Relaxed structures from a DFT study of an N vacancy near the interface of Al2O3 on Al0.25Ga0.75N(0001)

They can include metastable forms and reference structures, such as a clean host or a free molecule. Learned potentials proposed many of the starting structures, and made any amorphous part.

A periodic cell (Al71Ga56H4N74O79, charge +3), relaxed in HSE06:
284
Lattice="11.4785 0 0 -0.4415 11.47 0 -0.3357 -0.4538 23.5157" pbc="T T T"
N 3.527 0.914 0.037
N 7.835 5.471 0.044
N 2.565 3.996 0.127
N 10.957 4.781 0.088
N 0.799 10.092 0.054
N 0.38 1.677 0.211
N 8.777 2.382 0.157
Ga 7.316 3.649 0.195
N 4.703 6.287 0.214
N 6.919 8.575 0.184
N 3.947 9.341 0.244
N 1.736 7.077 0.272
N 10.033 7.826 0.31
N 9.113 10.915 0.325
N 6.536 0.16 0.353
Ga 2.201 2.179 0.741
Ga 10.512 3.005 0.735
Ga 2.559 10.625 0.749
Ga 1.221 5.255 0.79
Ga 9.573 5.978 0.756
Ga 6.531 6.746 0.751
Al 3.477 7.591 0.844
Ga 0.351 8.347 0.828
Ga 10.958 11.329 0.799
Al 8.288 0.708 0.871
Al 5.17 1.375 0.89
Ga 4.283 4.526 0.883
Ga 8.664 9.077 0.875
Al 5.662 9.816 0.861
N 5.709 3.189 1
N 2.152 2.163 2.717
N 10.522 2.963 2.701
N 1.18 5.304 2.747
N 9.594 5.989 2.732
N 6.481 6.782 2.719
N 3.376 7.566 2.731
N 5.641 9.871 2.749
N 2.504 10.635 2.713
N 10.927 11.358 2.749
N 8.213 0.669 2.76
N 5.086 1.234 2.789
N 4.169 4.563 2.817
N 0.378 8.293 2.773
N 8.703 9.053 2.801
Ga 5.343 3.1 3.164
Al 6.478 0.132 3.4
Al 3.365 0.856 3.398
Ga 0.406 1.657 3.374
Ga 2.443 3.984 3.401
Ga 10.931 4.745 3.41
Ga 4.701 6.312 3.406
Al 1.664 7.038 3.376
Ga 10.093 7.821 3.381
Ga 6.92 8.609 3.417
Ga 3.836 9.362 3.358
Ga 0.786 10.088 3.405
Ga 9.175 10.814 3.404
Ga 9.02 2.181 3.501
Ga 7.903 5.876 3.497
N 5.663 3.208 5.127
N 6.526 0.151 5.27
N 3.372 0.881 5.288
N 0.295 1.708 5.314
N 8.79 2.454 5.33
N 2.516 3.96 5.327
N 10.916 4.697 5.348
N 7.807 5.546 5.327
N 4.785 6.322 5.332
N 1.651 7.024 5.269
N 10.024 7.819 5.322
N 3.825 9.381 5.301
N 0.809 10.112 5.342
N 9.163 10.82 5.341
N 6.98 8.545 5.352
Ga 5.168 1.418 5.875
Ga 7.388 3.713 5.89
Ga 4.314 4.496 5.863
Ga 3.405 7.582 5.939
Ga 5.61 9.846 5.945
Ga 11.383 -0.099 5.985
Ga 8.27 0.626 5.981
Ga 2.08 2.178 5.986
Al 10.527 2.958 5.995
Ga 1.219 5.256 5.984
Ga 9.631 6.022 5.973
Al 6.497 6.816 5.958
Ga 0.342 8.317 5.955
Al 8.727 9.066 5.95
Al 2.533 10.613 5.953
N 5.16 1.447 7.819
N 7.435 3.691 7.824
N 4.276 4.479 7.799
N 6.532 6.8 7.813
N 8.749 9.091 7.83
N 2.56 10.594 7.836
N -0.064 -0.059 7.925
N 8.285 0.695 7.899
N 2.049 2.218 7.936
N 10.499 2.9 7.872
N 1.247 5.222 7.936
N 9.617 6.005 7.881
N 3.424 7.613 7.873
N 0.341 8.307 7.888
N 5.58 9.864 7.871
Ga 5.626 3.227 8.437
Ga 4.748 6.286 8.419
Ga 6.489 0.187 8.508
Ga 3.397 0.914 8.511
Al 8.746 2.444 8.468
Al 2.575 3.962 8.482
Ga 10.911 4.713 8.535
Ga 7.836 5.512 8.478
Ga 1.673 7.05 8.529
Ga 10.056 7.793 8.529
Ga 6.961 8.614 8.464
Al 3.85 9.367 8.487
Ga 9.196 10.873 8.527
Al 0.327 1.676 8.569
Ga 0.804 10.086 8.555
N 8.776 2.47 10.337
N 4.766 6.272 10.327
N 5.61 3.266 10.36
N 2.657 3.976 10.385
N 7.812 5.531 10.412
N 6.939 8.692 10.382
N 3.852 9.406 10.37
N 6.459 0.202 10.455
N 3.372 0.887 10.47
N 0.303 1.674 10.501
N 10.88 4.696 10.485
N 1.691 7.025 10.488
N 10.061 7.761 10.459
N 0.845 10.041 10.506
N 9.212 10.881 10.459
Ga 7.408 3.714 10.917
Ga 1.242 5.195 10.899
Ga 5.126 1.509 11.021
Al 10.459 2.928 11.045
Al 4.388 4.556 10.981
Ga 6.5 6.857 10.964
Ga 3.495 7.591 10.979
Ga 8.744 9.105 11.017
Al 5.592 9.902 10.988
Ga 8.277 0.687 11.06
Ga 2.088 2.224 11.061
Al 2.552 10.597 11.107
Ga -0.062 -0.189 11.2
Ga 9.542 6.011 11.17
Ga 0.341 8.255 11.157
H 8.306 0.724 12.599
O 7.353 3.372 12.74
O 4.76 4.767 12.734
O 1.17 4.986 12.726
O 6.599 7.34 12.725
O 5.332 9.899 12.722
O 4.751 2.022 12.828
O 3.878 7.468 12.775
O 9.068 8.958 12.831
O 10.417 2.979 12.865
O 2.587 10.786 12.895
O 1.881 2.418 12.982
O 9.019 6.123 12.992
O 0.247 7.879 13.047
O -0.245 10.724 12.999
Al 5.704 3.388 13.6
Al 8.151 7.644 13.557
Al 8.774 2.853 13.738
Al 0.527 3.551 13.655
Al 5.32 8.29 13.687
Al 4.004 6.027 13.796
Al 0.859 6.38 13.776
Al 4.161 10.73 13.813
Al 3.338 2.152 13.957
Al 10.574 9.183 13.951
Al 1.14 11.147 14.185
O 8.707 1.288 14.619
O -0.34 5.39 14.613
O 2.42 6.171 14.658
O 6.968 8.568 14.75
O 5.565 0.392 14.788
O 4.154 3.539 14.8
Al 9.364 5.723 14.757
O 5.109 6.775 14.916
O 4.236 9.307 14.854
O 3.116 0.675 14.969
O 9.061 3.968 15.036
O 9.626 7.614 14.981
O 0.432 0.792 15.077
O 6.712 2.92 15.058
O 0.76 9.652 15.134
O 9.482 10.186 15.125
Al 10.159 0.434 15.264
Al 7.057 1.096 15.407
O 0.823 3.348 15.398
O 7.57 5.887 15.473
Al 8.003 9.547 15.834
Al 6.52 7.238 15.985
Al 7.541 4.168 16.113
Al 4.536 0.738 16.298
Al -0.113 4.744 16.323
Al 2.36 6.346 16.421
O 7.287 11.026 16.406
Al 0.506 1.929 16.525
Al 4.365 3.868 16.526
Al 4.029 9.03 16.536
O 10.287 1.265 16.805
O 9.764 5.71 16.831
O 2.517 8.098 16.758
Al 0.999 9.124 16.779
O 0.769 6.096 16.935
Al 9.657 7.492 16.87
O 6.148 1.347 17.005
O 3.807 2.262 17.039
O 8 8.177 16.977
O 5.947 4.506 17.09
O 5.322 7.971 17.211
O 3.284 5.097 17.283
O 10.824 8.773 17.319
O 3.948 10.669 17.288
O -0.218 3.405 17.557
O 8.478 3.731 17.655
Al 7.158 0.304 17.904
O 1.492 1.306 17.982
Al 9.592 2.403 17.951
O 1.581 9.824 18.38
Al 9.107 5.275 18.531
Al 3.049 2.143 18.588
O 8.44 1.149 18.69
Al 5.929 4.655 18.856
O 9.737 7.123 18.892
Al 5.066 7.619 18.923
Al 10.264 9.186 18.985
Al 1.5 -0.105 19.138
O 5.891 10.754 19.095
O 2.123 3.563 19.198
Al 2.94 5.221 19.191
O 8.671 10.039 19.216
Al 4.068 10.594 19.181
O -0.641 10.911 19.225
O 4.934 3.244 19.334
Al 0.272 3.36 19.331
O 4.67 5.945 19.262
O 3.75 8.757 19.284
O 1.707 6.565 19.376
Al 9.826 0.385 19.534
O 3.388 0.584 19.478
O 10.544 2.061 19.489
O 10.647 4.835 19.53
O 7.519 5.152 19.542
Al 1.956 8.372 19.523
Al -0.159 6.582 19.686
Al 7.089 9.633 19.719
O 6.482 8.039 19.811
O 0.13 8.438 19.966
O 1.61 -0.305 21.045
Al 5.202 2.978 21.025
O 3.075 5.022 21.133
O 0.585 3.516 21.218
O 4.002 10.567 21.187
O 9.239 0.527 21.271
O 2.054 8.613 21.344
O 8.928 3.771 21.445
Al 7.579 5.074 21.427
O 3.587 2.275 21.502
O 5.764 4.688 21.47
O 10.831 6.293 21.459
O 7.211 9.689 21.5
Al 3.236 0.413 21.551
O 8.009 6.845 21.595
O 4.814 7.563 21.61
O 10.011 9.199 21.618
Al 0.481 9.532 21.612
O 6.644 2.248 21.7
Al 10.613 4.473 21.656
Al 6.613 8 21.735
Al 8.401 2.046 21.76
Al 2.283 3.563 21.752
Al 4.446 5.832 21.855
Al 3.675 8.948 21.881
Al 9.63 7.459 21.988
Al 8.734 10.386 22.013
H 0.056 1.201 22.706
H 6.179 -0.305 22.845
H 1.367 6.65 22.768

A periodic cell (Al71Ga56H4N74O79, charge +2, net moment 1 μB), relaxed in HSE06:
284
Lattice="11.4785 0 0 -0.4415 11.47 0 -0.3357 -0.4538 23.5157" pbc="T T T"
N 3.502 0.9 0.033
N 8.734 2.399 0.136
N 2.543 3.999 0.126
N 10.946 4.791 0.096
N 7.84 5.499 0.08
N 0.795 10.095 0.061
N 0.36 1.685 0.209
N 4.703 6.288 0.217
N 6.917 8.583 0.191
N 3.944 9.334 0.25
N 6.527 0.156 0.347
N 1.73 7.082 0.278
N 10.031 7.841 0.319
N 9.106 10.929 0.33
Ga 7.344 3.707 0.37
N 5.616 3.17 0.569
Ga 2.187 2.181 0.737
Ga 10.487 3.012 0.736
Al 5.163 1.407 0.83
Ga 4.294 4.499 0.837
Ga 1.217 5.256 0.792
Ga 9.579 5.999 0.787
Ga 6.524 6.762 0.778
Al 3.477 7.584 0.847
Ga 0.349 8.354 0.841
Ga 2.557 10.623 0.753
Ga 10.952 11.339 0.805
Al 8.271 0.719 0.875
Ga 8.66 9.093 0.891
Al 5.659 9.822 0.867
N 2.144 2.168 2.715
N 10.501 2.974 2.699
N 6.505 6.776 2.739
N 3.387 7.561 2.735
N 2.526 10.652 2.719
N 8.217 0.699 2.762
N 5.129 1.319 2.757
N 4.256 4.524 2.791
N 1.212 5.303 2.751
N 9.601 6.003 2.751
N 0.379 8.3 2.785
N 8.709 9.084 2.811
N 5.651 9.877 2.755
N 10.933 11.369 2.751
Ga 5.443 3.13 3.31
Al 6.489 0.153 3.383
Al 3.389 0.89 3.38
Ga 0.37 1.681 3.368
Ga 8.844 2.37 3.439
Ga 2.49 3.98 3.382
Ga 10.942 4.749 3.397
Ga 7.867 5.651 3.437
Ga 4.725 6.302 3.394
Al 1.669 7.044 3.377
Ga 10.071 7.821 3.388
Ga 6.94 8.588 3.419
Ga 3.849 9.363 3.358
Ga 0.792 10.104 3.403
Ga 9.165 10.868 3.402
N 5.644 3.208 5.24
N 6.522 0.164 5.264
N 3.383 0.889 5.279
N 0.299 1.718 5.314
N 8.781 2.467 5.336
N 2.527 3.97 5.318
N 10.919 4.703 5.343
N 7.806 5.542 5.331
N 4.787 6.32 5.33
N 1.655 7.03 5.272
N 10.025 7.83 5.33
N 3.829 9.385 5.303
N 0.812 10.121 5.343
N 9.163 10.832 5.344
N 6.982 8.553 5.359
Ga 5.166 1.41 5.909
Ga 7.401 3.724 5.922
Ga 4.306 4.51 5.897
Al 6.511 6.814 5.941
Ga 3.412 7.585 5.933
Ga 0.342 8.323 5.948
Al 8.728 9.078 5.945
Ga 5.618 9.854 5.936
Al 2.537 10.621 5.944
Ga 11.382 -0.088 5.977
Ga 8.276 0.651 5.962
Ga 2.083 2.186 5.973
Al 10.515 2.96 5.977
Ga 1.217 5.257 5.973
Ga 9.619 6.027 5.953
N 5.158 1.444 7.847
N 4.27 4.489 7.827
N 6.532 6.804 7.809
N 8.75 9.097 7.831
N 2.561 10.601 7.833
N -0.062 -0.054 7.923
N 8.284 0.702 7.896
N 2.052 2.224 7.933
N 10.498 2.904 7.867
N 7.434 3.696 7.858
N 1.248 5.225 7.933
N 9.617 6.009 7.874
N 3.426 7.619 7.873
N 0.343 8.312 7.887
N 5.582 9.87 7.87
Ga 5.624 3.231 8.446
Ga 4.752 6.296 8.423
Ga 6.496 0.187 8.512
Ga 3.392 0.916 8.517
Al 8.747 2.447 8.47
Al 2.57 3.967 8.487
Ga 10.908 4.717 8.524
Ga 7.838 5.52 8.479
Ga 1.674 7.053 8.522
Ga 10.056 7.795 8.52
Ga 6.961 8.617 8.456
Al 3.852 9.373 8.481
Ga 0.804 10.091 8.548
Ga 9.195 10.88 8.519
Al 0.327 1.683 8.56
N 8.778 2.471 10.344
N 4.767 6.278 10.334
N 5.607 3.268 10.372
N 2.654 3.978 10.39
N 7.812 5.536 10.417
N 6.939 8.696 10.38
N 3.853 9.41 10.368
N 6.462 0.204 10.464
N 3.369 0.889 10.477
N 0.303 1.678 10.499
N 10.879 4.699 10.482
N 1.693 7.028 10.485
N 10.062 7.762 10.456
N 0.846 10.043 10.504
N 9.214 10.883 10.456
Ga 7.408 3.716 10.917
Ga 1.239 5.199 10.897
Ga 5.126 1.51 11.024
Al 10.461 2.931 11.045
Al 4.387 4.56 10.984
Ga 6.501 6.863 10.965
Ga 3.495 7.596 10.978
Ga 8.746 9.107 11.011
Al 5.593 9.905 10.991
Ga 8.281 0.689 11.063
Ga 2.086 2.227 11.064
Al 2.551 10.597 11.107
Ga -0.06 -0.186 11.195
Ga 9.541 6.013 11.171
Ga 0.34 8.256 11.152
H 8.316 0.724 12.602
O 7.35 3.37 12.743
O 4.758 4.767 12.739
O 1.169 4.988 12.724
O 6.6 7.346 12.726
O 5.329 9.905 12.726
O 4.75 2.017 12.835
O 3.879 7.473 12.776
O 9.071 8.959 12.828
O 10.417 2.978 12.867
O 2.586 10.778 12.896
O 1.88 2.42 12.986
O 9.016 6.123 12.997
O 0.245 7.877 13.046
O -0.244 10.725 12.997
Al 5.702 3.385 13.606
Al 8.155 7.647 13.557
Al 8.772 2.848 13.738
Al 0.525 3.557 13.66
Al 5.321 8.295 13.69
Al 4.005 6.032 13.796
Al 0.855 6.378 13.779
Al 4.158 10.736 13.823
Al 10.577 9.184 13.95
Al 3.336 2.151 13.964
Al 1.144 11.143 14.183
O 8.71 1.285 14.624
O -0.346 5.376 14.605
O 2.42 6.17 14.655
O 5.57 0.391 14.799
O 4.152 3.538 14.805
Al 9.357 5.718 14.767
O 6.971 8.569 14.752
O 5.11 6.779 14.917
O 4.239 9.308 14.859
O 3.125 0.664 14.964
O 9.05 3.964 15.035
O 9.621 7.611 14.983
O 0.449 0.792 15.077
O 6.708 2.913 15.064
O 0.759 9.646 15.129
O 9.486 10.189 15.123
Al 10.173 0.438 15.262
Al 7.061 1.091 15.419
O 0.834 3.35 15.4
O 7.558 5.877 15.489
Al 8.01 9.546 15.836
Al 6.52 7.241 15.991
Al 7.533 4.157 16.126
Al 4.539 0.736 16.313
Al -0.112 4.743 16.323
Al 2.362 6.345 16.42
O 7.288 11.02 16.407
Al 0.529 1.931 16.537
Al 4.357 3.862 16.534
Al 4.033 9.028 16.543
O 10.307 1.271 16.797
O 9.76 5.701 16.822
O 2.521 8.096 16.75
Al 1 9.115 16.776
O 0.761 6.114 16.909
Al 9.656 7.484 16.884
O 6.154 1.342 17.02
O 3.806 2.256 17.045
O 7.999 8.176 16.977
O 5.94 4.478 17.116
O 5.322 7.963 17.216
O 3.28 5.097 17.283
O 10.822 8.773 17.312
O 3.954 10.664 17.293
O -0.213 3.409 17.556
O 8.483 3.718 17.653
Al 7.164 0.294 17.914
Al 9.602 2.395 17.948
O 1.515 1.322 17.992
O 1.577 9.815 18.373
Al 9.097 5.262 18.531
Al 3.109 2.178 18.638
O 8.465 1.128 18.671
Al 5.899 4.631 18.887
O 9.732 7.115 18.876
Al 5.068 7.613 18.932
Al 10.275 9.2 18.978
Al 1.516 -0.098 19.126
O 5.899 10.73 19.092
O 2.104 3.577 19.2
Al 2.936 5.215 19.21
O 8.681 10.03 19.222
Al 4.077 10.586 19.195
O -0.632 10.92 19.203
O 4.821 3.252 19.349
Al 0.268 3.366 19.335
O 4.662 5.943 19.271
O 3.746 8.748 19.281
O 1.696 6.561 19.371
Al 9.838 0.386 19.546
O 3.398 0.567 19.472
O 10.547 2.063 19.486
O 10.635 4.836 19.523
O 7.506 5.14 19.534
Al 1.95 8.367 19.526
Al -0.172 6.579 19.689
Al 7.1 9.622 19.727
O 6.486 8.03 19.816
O 0.123 8.434 19.963
O 1.604 -0.32 21.034
Al 5.198 2.91 21.046
O 3.067 5.024 21.145
O 0.567 3.525 21.221
O 3.991 10.548 21.19
O 9.266 0.525 21.279
O 2.048 8.6 21.347
O 6.664 2.075 21.365
Al 7.572 5.054 21.426
O 3.531 2.25 21.47
O 8.913 3.771 21.454
O 5.771 4.645 21.453
O 10.815 6.292 21.459
O 7.222 9.678 21.504
Al 3.22 0.398 21.555
O 8.002 6.83 21.603
O 4.816 7.548 21.61
O 10.013 9.197 21.626
Al 0.477 9.527 21.621
Al 8.348 2.033 21.724
Al 10.594 4.47 21.675
Al 6.612 7.994 21.748
Al 2.267 3.559 21.753
Al 4.459 5.807 21.861
Al 3.671 8.931 21.889
Al 9.62 7.458 22.001
Al 8.738 10.39 22.021
H 0.031 1.209 22.705
H 6.184 -0.304 22.838
H 1.363 6.657 22.775

A periodic cell (Al71Ga56H4N74O79, charge +1), relaxed in HSE06:
284
Lattice="11.4785 0 0 -0.4415 11.47 0 -0.3357 -0.4538 23.5157" pbc="T T T"
N 3.482 0.89 0.026
N 8.718 2.404 0.139
N 5.547 3.171 0.097
N 2.526 4 0.126
N 10.943 4.797 0.114
N 7.834 5.495 0.091
N 0.792 10.093 0.07
N 0.343 1.69 0.211
N 4.703 6.29 0.213
N 6.914 8.587 0.195
N 6.525 0.164 0.328
N 1.727 7.084 0.285
N 10.028 7.84 0.334
N 3.941 9.332 0.257
N 9.103 10.93 0.333
Ga 7.32 3.706 0.404
Al 5.16 1.447 0.747
Ga 2.173 2.181 0.731
Ga 10.472 3.018 0.756
Ga 4.305 4.475 0.784
Ga 1.217 5.257 0.804
Ga 9.571 5.997 0.813
Ga 6.523 6.763 0.79
Ga 2.557 10.624 0.762
Ga 10.948 11.342 0.811
Al 8.269 0.723 0.882
Al 3.478 7.579 0.85
Ga 0.346 8.354 0.856
Ga 8.658 9.096 0.902
Al 5.657 9.832 0.867
N 5.176 1.406 2.689
N 2.138 2.174 2.706
N 10.474 2.981 2.709
N 4.336 4.486 2.741
N 6.527 6.764 2.745
N 3.395 7.559 2.738
N 2.546 10.674 2.724
N 8.223 0.721 2.762
N 1.237 5.299 2.759
N 9.59 5.995 2.768
N 0.38 8.304 2.797
N 8.714 9.098 2.818
N 5.658 9.886 2.753
N 10.937 11.376 2.753
Al 3.429 0.935 3.348
Ga 5.656 3.197 3.342
Al 6.496 0.18 3.351
Ga 0.347 1.7 3.362
Ga 8.7 2.506 3.387
Ga 2.547 3.973 3.356
Ga 10.948 4.749 3.391
Ga 7.827 5.474 3.389
Ga 4.745 6.287 3.367
Al 1.675 7.045 3.379
Ga 10.055 7.81 3.389
Ga 6.951 8.571 3.414
Ga 3.86 9.368 3.354
Ga 0.8 10.118 3.401
Ga 9.156 10.901 3.399
N 6.519 0.177 5.245
N 3.401 0.9 5.258
N 0.305 1.725 5.314
N 8.775 2.481 5.328
N 5.651 3.216 5.285
N 2.544 3.977 5.301
N 10.925 4.707 5.343
N 7.807 5.536 5.325
N 4.791 6.316 5.316
N 1.661 7.036 5.275
N 10.029 7.836 5.334
N 3.835 9.388 5.301
N 0.819 10.129 5.343
N 9.165 10.842 5.345
N 6.985 8.558 5.358
Ga 8.279 0.675 5.938
Ga 5.172 1.423 5.909
Ga 7.412 3.733 5.948
Ga 4.315 4.511 5.9
Ga 9.609 6.027 5.933
Al 6.523 6.807 5.921
Ga 3.423 7.584 5.922
Ga 0.344 8.328 5.941
Al 8.731 9.086 5.937
Ga 5.627 9.865 5.92
Al 2.546 10.632 5.929
Ga 11.385 -0.08 5.968
Ga 2.092 2.193 5.953
Al 10.505 2.962 5.958
Ga 1.223 5.256 5.958
N 4.271 4.495 7.834
N 6.534 6.807 7.802
N 8.753 9.101 7.829
N 2.566 10.608 7.826
N -0.059 -0.049 7.921
N 8.285 0.707 7.888
N 5.16 1.447 7.853
N 2.057 2.229 7.924
N 10.498 2.906 7.862
N 7.437 3.701 7.885
N 1.251 5.227 7.928
N 9.618 6.013 7.867
N 3.432 7.623 7.87
N 0.348 8.316 7.886
N 5.585 9.877 7.863
Ga 5.625 3.235 8.45
Ga 4.758 6.3 8.42
Ga 6.962 8.62 8.444
Ga 6.501 0.192 8.507
Ga 3.395 0.922 8.513
Al 0.33 1.69 8.549
Al 8.751 2.449 8.471
Al 2.572 3.971 8.484
Ga 10.908 4.72 8.512
Ga 7.842 5.527 8.479
Ga 1.679 7.055 8.512
Ga 10.058 7.796 8.51
Al 3.856 9.379 8.472
Ga 0.809 10.095 8.539
Ga 9.196 10.887 8.507
N 8.78 2.471 10.349
N 4.77 6.279 10.336
N 5.605 3.271 10.38
N 2.654 3.981 10.392
N 7.812 5.539 10.421
N 6.94 8.699 10.375
N 3.855 9.415 10.366
N 6.464 0.207 10.465
N 3.369 0.892 10.479
N 0.306 1.683 10.496
N 10.878 4.7 10.479
N 1.695 7.029 10.482
N 10.063 7.762 10.454
N 0.85 10.045 10.502
N 9.216 10.885 10.451
Ga 7.407 3.717 10.92
Ga 1.237 5.201 10.894
Ga 5.126 1.512 11.027
Al 10.461 2.933 11.045
Al 4.385 4.563 10.988
Ga 6.504 6.868 10.963
Ga 3.497 7.599 10.973
Ga 8.749 9.109 11.003
Al 5.595 9.908 10.989
Ga 8.283 0.689 11.062
Ga 2.087 2.23 11.066
Ga 0.342 8.257 11.146
Al 2.554 10.601 11.109
Ga -0.057 -0.183 11.187
Ga 9.541 6.013 11.172
H 8.32 0.719 12.602
O 7.342 3.367 12.75
O 1.16 4.987 12.723
O 6.605 7.35 12.726
O 5.333 9.907 12.728
O 4.745 2.017 12.844
O 4.744 4.762 12.751
O 3.882 7.479 12.774
O 9.076 8.961 12.824
O 10.413 2.976 12.87
O 2.592 10.786 12.903
O 1.881 2.423 12.99
O 9.01 6.117 13.005
O 0.241 7.875 13.047
O -0.238 10.729 12.994
Al 5.697 3.381 13.62
Al 8.163 7.65 13.557
Al 8.765 2.847 13.747
Al 0.52 3.556 13.665
Al 5.326 8.295 13.692
Al 4.001 6.039 13.797
Al 0.844 6.373 13.783
Al 4.165 10.736 13.831
Al 10.582 9.193 13.944
Al 3.333 2.152 13.976
Al 1.146 11.148 14.188
O 8.706 1.282 14.63
O -0.358 5.367 14.604
O 2.416 6.168 14.651
O 5.56 0.394 14.813
O 4.154 3.524 14.833
Al 9.341 5.709 14.784
O 6.973 8.564 14.754
O 5.11 6.78 14.916
O 4.247 9.306 14.864
O 3.117 0.674 14.985
O 9.035 3.958 15.046
O 9.601 7.603 14.988
O 0.453 0.794 15.079
O 6.702 2.908 15.078
O 0.756 9.645 15.125
O 9.488 10.192 15.119
Al 10.178 0.442 15.266
Al 7.057 1.084 15.431
O 0.839 3.35 15.403
O 7.535 5.857 15.528
Al 8.016 9.542 15.836
Al 6.517 7.24 16.002
Al 7.513 4.14 16.164
Al 4.53 0.743 16.342
Al -0.114 4.74 16.327
Al 2.362 6.342 16.42
O 7.285 11.011 16.408
Al 0.549 1.93 16.556
Al 4.353 3.853 16.569
Al 4.034 9.024 16.55
O 2.521 8.094 16.738
O 10.318 1.273 16.795
O 9.755 5.693 16.822
Al 0.997 9.105 16.772
O 0.754 6.125 16.89
Al 9.648 7.475 16.897
O 6.158 1.332 17.032
O 7.994 8.177 16.982
O 3.818 2.256 17.11
O 5.931 4.421 17.198
O 5.316 7.948 17.224
O 3.275 5.103 17.29
O 10.816 8.768 17.304
O 3.958 10.656 17.299
O -0.209 3.409 17.558
O 8.491 3.705 17.663
Al 7.166 0.281 17.925
O 1.521 1.336 18.013
Al 9.609 2.385 17.952
O 1.57 9.803 18.366
Al 9.09 5.249 18.541
O 8.48 1.108 18.66
Al 3.2 2.21 18.755
O 9.726 7.114 18.868
Al 5.064 7.589 18.942
Al 5.88 4.561 18.995
Al 10.28 9.203 18.972
Al 1.522 -0.094 19.11
O 5.903 10.709 19.093
O 2.098 3.591 19.217
Al 2.924 5.218 19.234
O 8.686 10.018 19.229
Al 4.081 10.57 19.208
O -0.631 10.92 19.179
Al 0.269 3.364 19.339
O 4.649 5.923 19.296
O 3.741 8.733 19.276
O 1.685 6.562 19.37
O 3.394 0.528 19.474
O 10.545 2.063 19.49
O 4.787 3.203 19.493
O 10.636 4.841 19.511
Al 1.943 8.366 19.53
Al 9.845 0.382 19.553
O 7.514 5.124 19.551
Al -0.184 6.576 19.694
Al 7.105 9.603 19.729
O 6.485 8.014 19.819
O 0.115 8.431 19.963
O 1.58 -0.344 21.026
O 0.543 3.526 21.225
O 3.049 5.029 21.172
O 3.98 10.535 21.197
O 9.285 0.52 21.287
O 6.708 2.054 21.27
Al 5.189 2.874 21.299
O 3.419 2.208 21.436
O 5.784 4.677 21.437
Al 7.58 5.052 21.442
O 2.041 8.589 21.352
O 8.923 3.775 21.469
O 10.808 6.291 21.462
O 7.226 9.671 21.504
Al 3.181 0.376 21.55
O 8.004 6.83 21.614
O 4.813 7.555 21.609
O 10.013 9.191 21.637
Al 0.468 9.516 21.631
Al 8.354 2.033 21.725
Al 10.589 4.473 21.703
Al 2.237 3.554 21.753
Al 6.611 7.989 21.759
Al 4.458 5.813 21.858
Al 3.663 8.925 21.902
Al 9.618 7.455 22.02
Al 8.738 10.387 22.026
H 0.005 1.216 22.707
H 6.208 -0.315 22.819
H 1.361 6.658 22.782
